{"compound": "orthorhombic NiAsSe", "space_group": "No. 31", "method": "HSE", "lowest Γ-point phonon frequency excluding acoustic modes (imaginary reported as negative) [cm^-1]": 111.9}
{"compound": "triclinic Zn₆S₂Te₃Se", "space_group": "No. 1", "method": "r²SCAN", "mean clamped-ion dielectric constant": 6.931, "n_avg (long-wavelength limit, mean over directions)": 2.633}